According to DFT (PBEsol), monoclinic InAu2Sb (space group Pm, monoclinic) has a heat of formation of -0.1 eV atom⁻¹. At the r2SCAN meta-GGA level, monoclinic ordered YSn0.75Ge0.25 (space group Cm, monoclinic) shows a volume of 26 Å3/atom. At the r2SCAN meta-GGA level, tetragonal RbCaSb (space group P4/nmm, tetragonal) shows a volume of 41 Å3/atom. At the WC level, tetragonal B2NP (space group P-4m2, tetragonal) (+2% (001) biaxial strain) shows a strain-induced change in total energy of 10.32 meV per atom and an average in-plane stress (tensile positive) of 9.284 GPa. According to vdW-DF3-opt2, trigonal ordered PtSe1.2Te0.8 (space group P3m1, trigonal) has a density of states within about 0.4 eV of the Fermi energy of 0.346 states/eV per atom. According to r2SCAN meta-GGA, orthorhombic RuCo5 (space group Cmmm, orthorhombic) has a D_calc of 9.501 g/cc, an average nearest-neighbor distance of 2.486 Å, an a-axis length of 3.605 Å, a b-axis length of 10.72 Å, a lattice parameter c of 3.578 Å and an average distance from the Co site to its 12 nearest neighbors of 2.531 Å. According to DFT-LDA, SrInSiH (space group P3m1) (remark: doubtful: it includes the strain energy of another functional's geometry) has a heat of formation of -0.4 eV atom⁻¹. According to DFT-LDA, trigonal ordered Mg0.5Cd0.5S0.5Se0.5 (space group P3m1, trigonal) (+1% (0001) biaxial strain) has a volume of 25 Å3/atom. At the DFT-LDA level, tetragonal MgTaPt2 (space group P4/mmm, tetragonal) shows a density of states within about 0.4 eV of the Fermi energy of 0.390 states/eV per atom. At the r2SCAN meta-GGA level, Hf5ZrO3 (space group P31m) shows a volume of 15 Å3/atom. At the N12 level, tetragonal Y2ZrP3 (space group I4/mmm, tetragonal) (+1% equibiaxial strain in (001), other strain components zero) shows a density of states within about 0.2 eV of the Fermi energy of 0.253 states/eV per atom, a strain-induced change in total energy of 3.451 meV per atom and an average in-plane stress (tensile positive) of 2.928 GPa. According to r2SCAN meta-GGA, monoclinic ordered MgLaLiSi1.5Ge0.5 (space group C2, monoclinic) has a volume of 21 Å3/atom.